crystal; case; theory; remark; nuclear quadrupole coupling constant C_Q of ¹⁷O [MHz]
InGaZnO4 (amorphous); "O atom (bonded to 2 In, 1 Ga and 1 Zn; 3.54 Å from the defect) at an O vacancy (charge +2; the missing O was bonded to 2 In and 1 Ga; nearest metals Ga at 2.4 Å, In at 2.5 Å, In at 2.5 Å, Ga at 3.0 Å and Zn at 3.1 Å)"; HSE06 on r²SCAN geometries; "such values missed their lab check; a learned potential made the glass"; 3.77